Simulation summary

HSE06 run on orthorhombic Pb3SiSe [#74] finished: calculated band-gap energy = 0.00 eV
rMS-RPBEl run on cubic UFe4Al [#216] (remark: doubtful) finished: average DOS within approximately ±0.2 eV of the Fermi level = 1.816 states/eV per atom, spin polarization near the Fermi level = -63.43 %, largest on-site spin moment = 1.923 Bohr magnetons
HSEsol run on monoclinic Ba2Cu2Cr2TeS5 [#6] finished: calculated band-gap energy = 1.33 eV
RPA@r2SCAN run on orthorhombic Ni5Sn [#65] (remark: doubtful: it includes the strain energy of another functional's geometry) finished: formation energy = -0.08 eV/atom